Simulation summary

Crystal  Symmetry  System  Theory  Remark  Result
orthorhombic NbMn  Cmmm  (010) surface, 11.3 Å film  DFT (PBE)  -  surface energy per unit area 1.91 J/m²
Y8Sc4In4SN15  I4mm  -  r2SCAN+rVV10  -  calculated largest energy gap near the Fermi level 0.838 eV; calculated energy gap between occupied and unoccupied states 0.000 eV
cubic Li4Zn3CdP4  P-43m  -  PET-OMAD-S+D3(BJ) (machine-learned potential)  -  transverse acoustic velocity v_T in polycrystalline form 3.541 km s⁻¹; Debye temperature from elastic wave velocities 470.0 K
monoclinic Ga3Al2P5  Cm  (010) surface, 7.7 Å film  HSE06@PBE  -  conduction band minimum below the vacuum level 3.97 eV
monoclinic NbAs2  C2/m  (010) surface, 5.1 Å film  SevenNet-0 (machine-learned potential)  -  surface energy per unit area 1.25 J/m²
SnSiO4  Cmmm  (010) surface, 12.9 Å film  DFT (PBEsol)  -  calculated energy gap 1.56 eV
monoclinic Ge3Sn2SiN8  Pm  -  PET-OMat-S+D3(BJ) (machine-learned potential)  -  compression modulus 111 GPa
monoclinic Pb3Se2Te  C2/m  Ga atom occupying a Pb lattice site (Ga_Pb) (site 2 of 2), 1 in 15  AM05  doubtful: it includes the strain energy of another functional's geometry  ΔE_sub 0.52 eV